Q: What does HSE06 give for InZnGeAs3 (Cm) ((001) plane strained biaxially by +1.5%) (remark: doubtful)?
A: The calculated minimum direct band gap is 0.233 eV.